Relaxed structures from a DFT study of F on As's site in free-standing monolayer arsenene (buckled honeycomb)

They can include metastable forms and reference structures, such as a clean host or a free molecule. Learned potentials proposed many of the starting structures, and made any amorphous part.

A slab (As71F, charge -2), relaxed in r2SCAN+rVV10:
72
Lattice="21.371 0 0 -10.6855 18.5078 0 0 0 17" pbc="T T F"
As 3.63 0.127 7.296
As 21.288 0.125 7.331
As -0.004 12.289 7.343
As 3.567 12.292 7.347
As 1.785 15.41 7.339
As 7.149 0.044 7.422
As 10.692 0.018 7.41
As 14.251 0.02 7.439
As 1.779 9.143 7.426
As -1.784 9.184 7.431
As 5.342 9.188 7.415
As -3.585 12.325 7.404
As 7.144 12.328 7.414
As -1.797 15.418 7.351
As 5.363 15.423 7.383
As -8.91 15.516 7.391
As -5.391 15.485 7.402
As 8.947 15.487 7.434
As 17.786 0.048 7.484
As 5.356 3.102 7.549
As 8.941 3.091 7.514
As 12.472 3.105 7.539
As 3.515 6.003 7.548
As 7.14 6.137 7.526
As 16.006 9.249 7.509
As 8.926 9.254 7.495
As 12.467 9.26 7.539
As -7.138 12.373 7.466
As 10.695 12.376 7.471
As 15.998 3.088 7.566
As 19.574 3.1 7.607
As 0.038 6 7.573
As 17.792 6.131 7.57
As 10.697 6.176 7.569
As 14.24 6.173 7.589
As 1.781 2.244 8.032
As 3.555 10.249 8.739
As 0.007 10.252 8.744
As 1.779 13.34 8.687
As -1.767 13.355 8.712
As 5.326 13.35 8.728
As 0.002 16.424 8.711
As 3.553 16.422 8.733
As -3.559 16.463 8.734
As -7.156 16.629 8.715
As 10.721 16.621 8.739
As 5.334 0.989 8.783
As 8.945 1.001 8.824
As 12.46 0.989 8.818
As 19.604 0.988 8.843
As 5.303 7.141 8.829
As -3.537 10.285 8.798
As 7.096 10.278 8.79
As -5.333 13.407 8.785
As 8.893 13.398 8.802
As 12.467 13.477 8.8
As 7.121 16.457 8.78
As 15.979 1 8.878
As 7.155 4.086 8.897
As 10.688 4.101 8.913
As 14.234 4.103 8.94
As -1.74 7.148 8.861
As 1.785 7.137 8.882
As 8.894 7.217 8.892
As 12.462 7.225 8.937
As 16.034 7.222 8.921
As 10.682 10.334 8.863
As 14.248 10.337 8.867
As -0.039 4.007 9.036
As 3.613 4.002 9
As 17.777 4.089 8.955
F 1.797 1.629 9.704

A slab (As71F, charge -2), relaxed in r2SCAN+rVV10:
72
Lattice="21.371 0 0 -10.6855 18.5078 0 0 0 17" pbc="T T F"
As 1.928 3.083 7.296
As 3.555 12.344 7.347
As -10.603 18.376 7.336
As 10.64 0.026 7.426
As 14.259 0.017 7.425
As 17.895 0.001 7.44
As -1.697 3.029 7.401
As 0.034 6.095 7.415
As 3.618 6.163 7.429
As -1.796 9.238 7.419
As 1.774 9.237 7.367
As 5.364 9.244 7.407
As 7.145 12.328 7.424
As -3.614 12.369 7.438
As -0.038 12.355 7.362
As 1.749 15.446 7.363
As 5.355 15.437 7.386
As -1.87 15.472 7.44
As 8.892 3.108 7.526
As 12.486 3.096 7.496
As 16.075 3.069 7.479
As -3.528 6.135 7.475
As 7.152 6.192 7.507
As 14.264 6.16 7.533
As 8.93 9.242 7.517
As 16.025 9.232 7.506
As 10.681 12.306 7.538
As 8.937 15.377 7.468
As 6.967 0.039 7.554
As 5.371 3.079 7.551
As 10.705 6.169 7.554
As 12.476 9.24 7.567
As 14.217 12.338 7.553
As 12.478 15.398 7.589
As -5.462 15.541 7.57
As 2.833 0.415 8.031
As 19.766 0.968 8.747
As 0.145 3.992 8.722
As 1.8 7.187 8.746
As 0.004 10.295 8.73
As 3.55 10.292 8.719
As 1.766 13.373 8.703
As 5.324 13.368 8.731
As 3.548 16.44 8.74
As 8.846 1.02 8.836
As 12.459 1.004 8.799
As 16.061 0.998 8.811
As 3.531 4.116 8.787
As 17.912 4.054 8.81
As -1.736 7.184 8.799
As 5.35 7.242 8.824
As -3.544 10.3 8.805
As 7.098 10.292 8.802
As -1.799 13.384 8.759
As 7.136 16.438 8.778
As -0.025 16.459 8.755
As 10.663 16.473 8.83
As 7.123 4.149 8.895
As 10.704 4.093 8.887
As 14.296 4.082 8.865
As 8.905 7.204 8.897
As 12.494 7.178 8.921
As 16.08 7.168 8.867
As 10.677 10.271 8.912
As 14.275 10.271 8.906
As 8.865 13.333 8.855
As 12.434 13.343 8.931
As -5.365 13.425 8.856
As -3.609 16.482 8.889
As 5.283 1.122 9.004
As -7.236 16.467 9.025
F 2.317 0.74 9.704

A slab (As71F, charge -2, net moment 2 μB), relaxed in r2SCAN+rVV10:
72
Lattice="21.371 0 0 -10.6855 18.5078 0 0 0 17" pbc="T T F"
As 3.586 0.005 7.344
As -0.009 0.012 7.373
As 14.269 0.013 7.444
As -1.774 9.204 7.449
As 8.91 9.222 7.426
As 12.47 9.221 7.441
As -3.569 12.317 7.427
As 3.561 12.326 7.39
As 7.135 12.321 7.386
As 14.251 12.324 7.428
As -0.009 12.358 7.391
As 10.687 12.35 7.391
As -5.362 15.425 7.412
As -1.791 15.426 7.417
As 1.756 15.41 7.386
As 5.367 15.444 7.374
As 8.947 15.418 7.392
As 12.454 15.425 7.354
As 7.064 0.045 7.519
As 10.662 0.01 7.481
As 17.866 0.05 7.499
As 12.47 3.082 7.536
As 10.686 6.146 7.499
As 14.281 6.134 7.538
As 1.775 9.202 7.48
As 5.332 9.2 7.46
As 16.029 9.218 7.494
As 8.888 3.068 7.573
As 16.043 3.098 7.573
As 7.085 6.112 7.563
As 17.791 6.108 7.592
As -1.724 3.109 7.725
As 5.275 3.122 7.707
As 0.048 6.101 7.666
As 3.54 6.092 7.683
As 1.781 2.858 8.221
As 5.352 13.374 8.728
As -7.153 16.514 8.716
As 10.722 16.498 8.725
As 12.475 0.99 8.841
As 8.927 7.212 8.849
As -3.543 10.273 8.808
As -0.01 10.276 8.785
As 3.565 10.294 8.788
As 7.126 10.278 8.771
As 10.686 10.274 8.77
As 14.233 10.283 8.81
As -5.341 13.355 8.787
As -1.773 13.373 8.771
As 1.771 13.368 8.75
As 8.911 13.357 8.759
As 12.452 13.397 8.751
As -0.002 16.414 8.788
As 3.583 16.44 8.751
As 7.143 16.447 8.766
As -3.607 16.451 8.798
As 5.217 0.941 8.9
As 19.705 0.949 8.905
As 8.906 0.995 8.9
As 16.022 0.971 8.875
As 10.687 4.107 8.897
As 14.253 4.102 8.922
As -1.762 7.221 8.907
As 5.354 7.199 8.924
As 12.443 7.207 8.853
As 16.023 7.187 8.915
As 7.135 4.102 8.983
As 17.772 4.095 9.004
As 1.762 7.257 8.988
As -0.072 4.177 9.215
As 3.644 4.173 9.222
F 1.782 1.792 9.656

A slab (As71F), relaxed in r2SCAN+rVV10:
72
Lattice="21.371 0 0 -10.6855 18.5078 0 0 0 17" pbc="T T F"
As 5.323 9.247 6.948
As 1.78 9.34 6.878
As -0.018 12.402 6.922
As 3.578 12.402 6.916
As 10.663 0.045 7.049
As 14.268 0.045 7.044
As -3.502 6.154 6.987
As 0.069 6.159 6.995
As 3.493 6.158 6.994
As 7.064 6.152 6.986
As 10.668 6.152 7.014
As 14.266 6.153 7.014
As -5.326 9.231 7.004
As -1.762 9.248 6.954
As 8.889 9.23 6.998
As 12.467 9.231 7.025
As -3.565 12.337 6.996
As 7.127 12.337 6.984
As -1.815 15.479 7.015
As 1.78 15.484 6.97
As 5.375 15.479 7.003
As 7.053 0.045 7.128
As 17.88 0.046 7.116
As -1.49 3.047 7.089
As 5.052 3.046 7.095
As 8.799 3.078 7.071
As 12.466 3.089 7.063
As 16.133 3.079 7.066
As 10.691 12.316 7.057
As 14.244 12.316 7.063
As -5.366 15.422 7.088
As 8.929 15.423 7.075
As 12.468 15.394 7.202
As -10.624 18.467 7.325
As -7.183 18.466 7.332
As 1.781 7.336 8.305
As 0.013 10.34 8.278
As 3.55 10.341 8.274
As 7.093 10.267 8.344
As -1.779 13.392 8.341
As 1.782 13.399 8.293
As 5.342 13.393 8.331
As 12.467 1.038 8.425
As 16.053 1.042 8.448
As 6.941 4.132 8.39
As 10.634 4.125 8.412
As 14.3 4.125 8.41
As 17.992 4.131 8.387
As 0.364 4.175 8.412
As 3.198 4.176 8.415
As -1.738 7.199 8.354
As 5.3 7.201 8.351
As 8.863 7.172 8.366
As 12.466 7.171 8.385
As 16.07 7.171 8.368
As 10.667 10.237 8.394
As 14.264 10.237 8.398
As -3.531 10.266 8.353
As -5.326 13.334 8.415
As 8.887 13.335 8.404
As -3.579 16.458 8.446
As -0.003 16.47 8.376
As 3.567 16.47 8.37
As 7.141 16.458 8.432
As 8.881 1.043 8.456
As 12.465 13.284 8.482
As 5.311 1.073 8.57
As 19.621 1.072 8.56
As -7.095 16.345 8.593
As 10.655 16.345 8.585
As 1.779 0.933 8.826
F -8.909 18.22 10.122

A slab (As71F), relaxed in HSE06:
72
Lattice="21.3954 0 0 -10.6977 18.5289 0 0 0 17" pbc="T T F"
As 1.783 9.348 6.835
As -1.763 9.244 6.92
As 5.329 9.245 6.918
As -0.021 12.412 6.875
As 3.585 12.412 6.874
As 1.782 15.499 6.935
As 10.673 0.042 7.033
As 14.287 0.042 7.033
As -3.5 6.146 6.973
As 7.067 6.147 6.97
As 10.679 6.146 7.003
As 14.283 6.146 7.004
As 0.074 6.16 6.981
As 3.491 6.161 6.978
As 8.898 9.225 6.977
As 12.481 9.225 7.007
As 16.064 9.225 6.979
As -3.571 12.339 6.958
As 7.137 12.339 6.956
As 10.703 12.315 7.039
As 14.258 12.315 7.04
As -1.822 15.494 6.982
As 5.386 15.494 6.981
As 7.052 0.041 7.118
As 17.908 0.041 7.118
As -1.466 3.04 7.098
As 5.032 3.039 7.097
As 8.8 3.072 7.065
As 12.48 3.084 7.06
As 16.161 3.072 7.067
As -5.378 15.429 7.073
As 8.943 15.429 7.07
As 12.48 15.397 7.205
As -10.632 18.466 7.358
As -7.198 18.466 7.358
As 0.014 10.35 8.228
As 3.552 10.35 8.227
As 1.783 13.406 8.242
As -1.735 7.203 8.328
As 5.301 7.203 8.324
As 8.868 7.168 8.344
As 16.093 7.167 8.345
As 1.784 7.354 8.273
As -3.531 10.268 8.312
As 7.097 10.268 8.31
As -1.782 13.399 8.294
As 5.347 13.399 8.292
As -0.004 16.477 8.34
As 3.569 16.477 8.34
As 8.887 1.032 8.44
As 12.48 1.026 8.41
As 16.073 1.032 8.441
As 6.932 4.127 8.374
As 10.64 4.119 8.399
As 14.32 4.119 8.399
As 18.029 4.126 8.376
As 0.39 4.191 8.418
As 3.179 4.193 8.418
As 12.48 7.166 8.367
As 10.678 10.233 8.368
As 14.283 10.233 8.369
As -5.328 13.332 8.381
As 8.893 13.332 8.38
As -3.585 16.465 8.419
As 7.15 16.464 8.417
As 12.48 13.276 8.462
As 5.316 1.066 8.568
As 19.644 1.066 8.568
As -7.1 16.333 8.594
As 10.664 16.333 8.592
As 1.782 0.912 8.849
F -8.916 18.252 10.165

A slab (As71F, charge +1, net moment 1 μB), relaxed in HSE06:
72
Lattice="21.3954 0 0 -10.6977 18.5289 0 0 0 17" pbc="T T F"
As 8.895 3.084 7.332
As 12.482 3.087 7.281
As 16.067 3.084 7.34
As 10.689 6.179 7.282
As 14.274 6.179 7.288
As -5.342 9.274 7.335
As 8.908 9.275 7.324
As 12.481 9.276 7.321
As -3.54 6.164 7.367
As 7.106 6.164 7.355
As -1.771 9.282 7.378
As 1.782 9.271 7.422
As 5.335 9.282 7.367
As -7.135 12.364 7.414
As -3.572 12.388 7.403
As -0.003 12.377 7.412
As 3.567 12.378 7.408
As 7.137 12.389 7.395
As 10.701 12.365 7.41
As -1.805 15.458 7.438
As 1.782 15.45 7.41
As 5.369 15.46 7.435
As -0.027 18.515 7.356
As 3.593 18.515 7.359
As -1.724 3.094 7.534
As 5.289 3.093 7.529
As 0.042 6.158 7.492
As 3.521 6.158 7.486
As -8.915 15.443 7.509
As -5.354 15.47 7.485
As 8.919 15.47 7.483
As -7.049 18.429 7.46
As 10.62 18.431 7.462
As -3.633 18.511 7.453
As 7.197 18.513 7.456
As 1.784 2.845 8.227
As 8.915 1.061 8.744
As 12.479 1.059 8.688
As 16.045 1.059 8.749
As 10.708 4.125 8.656
As 14.252 4.124 8.661
As 8.921 7.204 8.677
As 12.479 7.195 8.654
As 16.039 7.204 8.688
As -3.58 10.295 8.735
As 7.144 10.294 8.724
As 10.696 10.267 8.716
As 14.263 10.266 8.722
As 7.17 4.128 8.762
As 17.792 4.126 8.772
As -1.801 7.228 8.764
As 5.367 7.228 8.753
As -0.011 10.313 8.773
As 3.578 10.312 8.767
As 12.479 13.348 8.819
As -5.361 13.367 8.81
As -1.793 13.392 8.793
As 1.783 13.399 8.785
As 5.358 13.391 8.787
As 8.925 13.366 8.805
As -0.001 16.498 8.777
As 3.566 16.498 8.776
As 5.276 1.025 8.89
As 19.685 1.023 8.89
As 1.784 7.255 8.854
As -7.158 16.494 8.906
As -3.574 16.487 8.854
As 7.139 16.485 8.852
As 10.722 16.492 8.905
As -0.107 4.23 9.028
As 3.675 4.231 9.025
F 1.786 1.885 9.719

A slab (As71F, charge +1, net moment 1 μB), relaxed in HSE06:
72
Lattice="21.3954 0 0 -10.6977 18.5289 0 0 0 17" pbc="T T F"
As 8.91 3.075 7.547
As 12.506 3.094 7.482
As 10.701 6.18 7.545
As -6.993 18.47 7.498
As 3.647 18.485 7.52
As 16.124 3.134 7.624
As 7.113 6.16 7.642
As 14.305 6.185 7.587
As -5.34 9.303 7.643
As 8.903 9.256 7.649
As 12.491 9.255 7.583
As -7.147 12.397 7.606
As -5.364 15.444 7.607
As -1.787 15.437 7.629
As 12.395 15.508 7.591
As -3.535 18.524 7.582
As 0.044 18.504 7.559
As 5.294 3.113 7.708
As 5.326 9.239 7.712
As 3.577 12.346 7.744
As 10.674 12.32 7.667
As -3.56 12.366 7.661
As 0.011 12.352 7.72
As 1.801 15.419 7.663
As 10.098 18.459 7.712
As 3.509 6.149 7.809
As -3.536 6.196 7.776
As -1.769 9.268 7.754
As 1.777 9.256 7.789
As 7.122 12.318 7.761
As 8.839 15.295 7.838
As 5.398 15.44 7.779
As 0.01 6.168 7.897
As 7.452 18.396 7.956
As -1.773 3.1 8.067
As 1.729 2.992 8.219
As 8.977 1.037 8.934
As 12.558 1.062 8.877
As 16.039 1.061 8.924
As 10.721 4.102 8.879
As 14.237 4.099 8.922
As 12.487 7.182 8.93
As -7.176 16.525 8.934
As 5.349 0.988 8.965
As 7.172 4.09 8.991
As 8.937 7.171 8.972
As 16.009 7.253 9.028
As 10.728 10.243 8.998
As 14.235 10.327 8.97
As -5.369 13.397 9
As -1.794 13.41 9.042
As 12.456 13.437 8.969
As -3.583 16.491 8.975
As 0.004 16.49 8.983
As 3.556 16.518 9.022
As 5.371 7.179 9.077
As 7.13 10.23 9.078
As -3.59 10.324 9.056
As -0.007 10.322 9.13
As 3.585 10.29 9.12
As 1.788 13.399 9.088
As 5.352 13.365 9.133
As 10.632 16.484 9.071
As 17.724 4.18 9.203
As 1.8 7.239 9.22
As -1.803 7.253 9.184
As 8.939 13.232 9.164
As 3.651 4.149 9.257
As 7.154 16.343 9.284
F 1.721 1.672 9.425
As -0.029 4.229 9.428
As 19.68 1.094 9.518

A slab (As71F), relaxed in HSE06:
72
Lattice="21.3954 0 0 -10.6977 18.5289 0 0 0 17" pbc="T T F"
As 8.893 9.196 7.325
As 12.484 9.191 7.327
As 10.697 12.268 7.255
As 14.269 12.267 7.271
As -3.579 12.359 7.296
As -0.008 12.394 7.338
As 3.57 12.395 7.327
As 7.144 12.36 7.269
As 12.483 15.291 7.256
As -5.38 15.451 7.288
As 5.387 15.501 7.344
As 8.946 15.454 7.271
As 10.631 0.012 7.434
As 14.331 0.013 7.434
As 12.482 3.071 7.427
As 10.678 6.125 7.407
As 14.287 6.126 7.419
As 16.07 9.196 7.351
As -1.775 9.272 7.398
As 5.337 9.271 7.376
As -1.823 15.499 7.356
As 1.782 15.492 7.372
As -10.308 18.478 7.375
As -7.52 18.475 7.378
As 6.895 0.042 7.471
As 18.065 0.045 7.469
As 8.85 3.075 7.457
As 16.113 3.077 7.467
As -3.506 6.124 7.509
As 7.071 6.122 7.488
As 1.781 9.286 7.457
As -1.613 3.127 7.687
As 5.178 3.125 7.681
As 0.052 6.205 7.666
As 3.511 6.203 7.658
As 1.784 3.053 8.341
As 12.477 13.261 8.637
As -5.389 13.371 8.635
As 8.953 13.37 8.612
As -7.225 16.399 8.648
As 10.787 16.398 8.639
As 12.478 7.171 8.745
As 10.685 10.242 8.658
As 14.27 10.242 8.675
As -3.587 10.323 8.701
As 7.153 10.323 8.672
As 3.591 10.37 8.739
As -1.822 13.411 8.68
As 1.785 13.415 8.703
As 5.391 13.409 8.661
As -3.657 16.457 8.733
As 7.224 16.453 8.721
As 8.793 1.018 8.804
As 12.48 1.02 8.785
As 16.169 1.015 8.808
As 10.681 4.083 8.793
As 14.278 4.082 8.802
As 8.903 7.186 8.764
As 16.056 7.184 8.786
As -0.021 10.37 8.752
As -0.029 16.469 8.757
As 3.596 16.467 8.753
As 4.994 0.959 8.879
As 19.969 0.958 8.879
As 7.117 4.084 8.899
As 17.845 4.08 8.913
As -1.804 7.289 8.872
As 5.372 7.291 8.852
As 1.785 7.352 8.987
As -0.109 4.32 9.247
As 3.677 4.322 9.242
F 1.786 1.959 9.745

A slab (As71F, net moment 2 μB), relaxed in HSE06:
72
Lattice="21.3954 0 0 -10.6977 18.5289 0 0 0 17" pbc="T T F"
As -8.915 15.464 7.427
As -6.948 18.489 7.406
As 10.514 18.488 7.397
As 12.479 9.255 7.539
As 16.047 9.253 7.547
As -3.56 12.346 7.517
As 0 12.345 7.536
As 3.563 12.344 7.537
As 7.124 12.344 7.519
As -7.126 12.354 7.49
As 10.689 12.353 7.491
As -5.33 15.444 7.507
As 1.781 15.442 7.548
As 5.344 15.449 7.537
As 8.895 15.442 7.501
As -1.782 15.45 7.543
As 7.155 0.026 7.6
As 10.697 0.01 7.596
As 14.26 0.009 7.589
As 17.803 0.026 7.586
As 8.916 3.086 7.648
As 12.478 3.092 7.622
As 16.041 3.086 7.634
As 7.129 6.153 7.644
As 10.694 6.17 7.608
As 14.263 6.17 7.6
As 17.83 6.154 7.63
As -1.775 9.239 7.566
As 1.783 9.236 7.604
As 5.34 9.238 7.574
As 8.912 9.252 7.555
As -1.755 3.116 7.717
As 5.321 3.116 7.732
As 0.036 6.136 7.709
As 3.53 6.135 7.716
As 1.782 2.87 8.233
As 12.479 13.42 8.82
As -7.151 16.508 8.81
As 10.714 16.51 8.804
As 12.481 7.225 8.946
As -3.567 10.297 8.901
As -0.01 10.302 8.927
As 3.572 10.303 8.93
As 7.131 10.298 8.907
As 10.702 10.314 8.888
As 14.258 10.314 8.885
As -5.352 13.375 8.871
As -1.788 13.379 8.891
As 1.782 13.376 8.901
As 5.352 13.381 8.89
As 8.915 13.377 8.87
As -3.575 16.463 8.912
As 0 16.458 8.926
As 3.565 16.459 8.921
As 7.139 16.465 8.902
As 5.322 0.975 8.965
As 8.937 1.019 8.998
As 12.481 1.021 8.969
As 16.023 1.02 8.985
As 19.636 0.976 8.951
As 7.158 4.114 9.042
As 10.704 4.125 8.994
As 14.257 4.125 8.986
As 17.801 4.114 9.026
As -1.791 7.213 8.984
As 5.353 7.214 8.995
As 8.921 7.224 8.966
As 16.039 7.223 8.956
As 1.78 7.237 9.058
As -0.082 4.173 9.206
As 3.642 4.173 9.215
F 1.779 1.737 9.603

A slab (As71F), relaxed in HSE06:
72
Lattice="21.3954 0 0 -10.6977 18.5289 0 0 0 17" pbc="T T F"
As 12.479 3.077 7.347
As 10.697 12.269 7.33
As 14.259 12.269 7.33
As -3.59 12.357 7.311
As -0.013 12.391 7.324
As 3.574 12.391 7.323
As 7.151 12.358 7.311
As 12.477 15.28 7.298
As -5.391 15.44 7.295
As 8.951 15.44 7.299
As -1.83 15.489 7.322
As 1.781 15.484 7.324
As 5.392 15.49 7.325
As 6.891 0.035 7.416
As 10.627 0.008 7.353
As 14.331 0.008 7.356
As 18.066 0.035 7.421
As 8.844 3.08 7.388
As 16.113 3.08 7.394
As 10.675 6.139 7.383
As 14.282 6.139 7.385
As 8.896 9.208 7.363
As 12.478 9.205 7.368
As 16.061 9.208 7.366
As -1.782 9.279 7.389
As 1.78 9.291 7.445
As 5.342 9.279 7.386
As -10.318 18.462 7.352
As -7.518 18.462 7.351
As -3.51 6.132 7.47
As 7.071 6.132 7.464
As -1.615 3.126 7.63
As 5.175 3.126 7.625
As 0.049 6.21 7.626
As 3.511 6.21 7.624
As 1.78 3.047 8.295
As 8.797 1.019 8.73
As 12.478 1.021 8.697
As 16.16 1.019 8.735
As 10.681 4.072 8.73
As 14.274 4.072 8.733
As 12.478 7.154 8.741
As 10.683 10.234 8.72
As 14.273 10.234 8.721
As -3.584 10.32 8.712
As 7.145 10.319 8.71
As -0.023 10.37 8.742
As 3.584 10.37 8.74
As 12.478 13.268 8.706
As -5.383 13.377 8.668
As -1.818 13.418 8.669
As 1.781 13.423 8.679
As 5.379 13.417 8.671
As 8.944 13.376 8.67
As -7.221 16.412 8.658
As 10.782 16.412 8.661
As -3.65 16.466 8.703
As -0.028 16.478 8.698
As 3.588 16.478 8.701
As 7.211 16.466 8.709
As 4.999 0.964 8.83
As 19.959 0.963 8.834
As 7.116 4.075 8.847
As 8.901 7.171 8.763
As 16.055 7.172 8.768
As -1.806 7.283 8.843
As 5.367 7.282 8.839
As 17.84 4.075 8.853
As 1.781 7.345 8.959
As -0.114 4.317 9.196
As 3.675 4.316 9.193
F 1.78 1.962 9.705

A slab (As71F, charge -1, net moment 1 μB), relaxed in HSE06:
72
Lattice="21.3954 0 0 -10.6977 18.5289 0 0 0 17" pbc="T T F"
As -0.008 12.351 7.34
As -7.097 18.523 7.347
As 10.664 18.52 7.348
As -1.781 9.22 7.409
As 1.785 9.227 7.44
As 5.349 9.221 7.43
As 16.037 9.234 7.446
As -3.581 12.336 7.363
As 7.146 12.334 7.384
As 10.7 12.341 7.416
As 14.257 12.342 7.405
As 3.576 12.35 7.351
As -5.378 15.45 7.404
As 8.941 15.447 7.416
As -8.917 15.458 7.377
As -1.811 15.47 7.382
As 1.783 15.456 7.374
As 5.377 15.467 7.394
As 10.679 0.02 7.47
As 14.282 0.019 7.471
As 17.887 0.049 7.519
As 7.073 0.053 7.517
As 12.48 3.09 7.546
As 17.834 6.13 7.549
As 14.262 6.154 7.541
As 8.922 9.234 7.467
As 12.478 9.232 7.474
As 8.907 3.077 7.572
As 16.054 3.075 7.563
As 0.044 6.116 7.624
As 3.526 6.118 7.633
As 7.128 6.133 7.569
As 10.696 6.155 7.551
As -1.721 3.108 7.679
As 5.29 3.111 7.688
As 1.784 2.863 8.211
As -0.011 10.314 8.737
As 3.571 10.315 8.749
As -5.342 13.364 8.749
As -1.792 13.382 8.703
As 1.78 13.375 8.7
As 5.354 13.383 8.72
As -7.16 16.527 8.732
As 10.727 16.527 8.737
As -3.554 10.296 8.752
As 7.119 10.296 8.776
As 10.7 10.304 8.808
As 14.266 10.303 8.796
As 8.909 13.365 8.766
As 12.482 13.406 8.753
As -0.007 16.447 8.759
As 3.57 16.447 8.764
As -3.597 16.46 8.78
As 7.162 16.462 8.79
As 5.229 0.963 8.897
As 8.918 0.997 8.892
As 12.48 0.996 8.851
As 16.043 1 8.891
As 19.733 0.964 8.895
As 10.698 4.102 8.922
As 14.266 4.103 8.915
As -1.781 7.224 8.864
As 5.345 7.224 8.884
As 8.913 7.216 8.889
As 12.483 7.21 8.888
As 16.051 7.216 8.87
As 1.781 7.266 8.939
As 7.15 4.098 8.973
As 17.813 4.1 8.958
As -0.08 4.196 9.171
As 3.645 4.196 9.178
F 1.783 1.837 9.66

A slab (As71F, charge -1, net moment 1 μB), relaxed in HSE06:
72
Lattice="21.3954 0 0 -10.6977 18.5289 0 0 0 17" pbc="T T F"
As 3.6 0.009 7.328
As 21.354 0.01 7.346
As -8.917 15.467 7.339
As 5.342 9.232 7.433
As 8.919 9.243 7.449
As -3.575 12.341 7.376
As 7.14 12.346 7.368
As 10.698 12.348 7.383
As 14.264 12.345 7.388
As -0.007 12.356 7.367
As 3.571 12.358 7.363
As -5.373 15.458 7.382
As -1.807 15.478 7.388
As 1.784 15.466 7.391
As 5.374 15.482 7.401
As 8.936 15.462 7.394
As 10.683 0.03 7.481
As 14.285 0.032 7.499
As 7.074 0.066 7.509
As 17.886 0.069 7.543
As -1.78 9.227 7.459
As 1.78 9.233 7.477
As 12.483 9.238 7.468
As 16.044 9.238 7.476
As 8.909 3.088 7.57
As 12.486 3.099 7.57
As 16.057 3.089 7.613
As 7.125 6.143 7.563
As 17.836 6.141 7.612
As 10.7 6.163 7.551
As 14.268 6.162 7.576
As -1.722 3.124 7.73
As 5.282 3.123 7.688
As 0.039 6.128 7.682
As 3.52 6.129 7.658
As 1.78 2.878 8.233
As -5.347 13.38 8.739
As -1.794 13.396 8.72
As 1.783 13.387 8.72
As 5.359 13.392 8.719
As 8.912 13.376 8.738
As 12.48 13.417 8.718
As -7.165 16.533 8.7
As 10.732 16.53 8.711
As -3.558 10.314 8.786
As -0.007 10.329 8.778
As 3.577 10.327 8.767
As 7.123 10.31 8.764
As 10.697 10.318 8.786
As 14.259 10.32 8.798
As -3.603 16.472 8.77
As -0.01 16.457 8.771
As 3.572 16.455 8.782
As 7.168 16.467 8.791
As 5.224 0.969 8.887
As 8.913 1.009 8.892
As 12.477 1.005 8.874
As 16.044 1.005 8.927
As 19.741 0.965 8.919
As 10.693 4.115 8.929
As -1.781 7.24 8.926
As 5.351 7.236 8.889
As 8.912 7.229 8.878
As 12.475 7.226 8.896
As 16.044 7.232 8.916
As 7.149 4.108 8.966
As 14.259 4.114 8.955
As 17.812 4.108 9.018
As 1.788 7.275 8.982
As -0.074 4.202 9.222
As 3.649 4.201 9.196
F 1.79 1.836 9.672

A slab (As71F, charge -1, net moment 1 μB), relaxed in HSE06:
72
Lattice="21.3954 0 0 -10.6977 18.5289 0 0 0 17" pbc="T T F"
As -7.098 18.515 7.342
As 10.66 18.514 7.343
As -8.915 15.447 7.4
As -5.376 15.441 7.447
As 1.782 15.443 7.446
As 8.941 15.442 7.446
As 5.374 15.458 7.449
As 7.071 0.045 7.514
As 10.678 0.007 7.472
As 14.283 0.008 7.474
As 17.89 0.046 7.518
As 8.903 3.078 7.537
As 12.481 3.088 7.514
As 16.058 3.079 7.546
As 10.695 6.166 7.537
As 14.267 6.166 7.543
As -1.776 9.236 7.507
As 1.781 9.237 7.542
As 5.34 9.236 7.498
As 8.916 9.246 7.503
As 12.481 9.244 7.51
As 16.045 9.246 7.513
As -3.574 12.338 7.462
As 7.139 12.339 7.454
As 10.697 12.341 7.465
As 14.264 12.341 7.469
As -0.006 12.35 7.461
As 3.569 12.351 7.456
As -1.81 15.457 7.451
As 7.12 6.146 7.569
As 17.84 6.147 7.581
As -1.715 3.115 7.68
As 5.279 3.114 7.671
As 0.044 6.129 7.678
As 3.519 6.128 7.672
As 1.78 2.863 8.217
As -7.167 16.534 8.75
As 12.48 1.006 8.837
As -3.56 10.296 8.848
As 3.577 10.312 8.85
As 7.125 10.295 8.837
As -5.348 13.374 8.822
As -1.795 13.393 8.808
As 1.783 13.387 8.81
As 5.361 13.391 8.803
As 8.912 13.373 8.818
As 12.48 13.411 8.798
As -3.604 16.477 8.817
As -0.009 16.464 8.81
As 3.574 16.463 8.81
As 7.169 16.475 8.817
As 10.732 16.533 8.75
As 5.226 0.968 8.883
As 8.916 1.01 8.875
As 16.043 1.008 8.88
As 19.735 0.967 8.889
As 7.15 4.094 8.946
As 10.697 4.1 8.888
As 14.262 4.1 8.894
As -1.785 7.218 8.93
As 5.351 7.217 8.919
As 8.915 7.207 8.894
As 12.479 7.201 8.893
As 16.044 7.207 8.905
As -0.01 10.313 8.855
As 10.698 10.3 8.852
As 14.26 10.301 8.857
As 17.81 4.094 8.957
As 1.784 7.252 9.01
As -0.081 4.185 9.194
As 3.646 4.182 9.188
F 1.779 1.825 9.658
